With r2SCAN meta-GGA, we obtain for the (601) surface of Fe8Co2Si (space group C2/m) an E_vac − EF of 4.81 eV.

With r2SCAN meta-GGA, we obtain for a Ca2GdO3(10-11) slab (space group P-3m1) an E_vac − EF of 3.13 eV.